Formula; Space group; Functional; Remark; Energy relative to the P213 phase [meV atom⁻¹]
low cristobalite (SiO₂); -; LAK; doubtful: it includes the strain energy of another functional's geometry; -4.60
hexagonal CoSi; P6₃/mmc; DFT-PBE; doubtful: it includes the strain energy of another functional's geometry; 240.2